Simulation summary

With HSE06@PBE, we obtain for rutile SnO2 (space group No. 136) (-0.5% uniaxial strain along [001]) a calculated Eg (direct) of 2.759 eV. In experiments on unstrained SnO2 (P42/mnm), the band gap is 3.6 eV (bulk).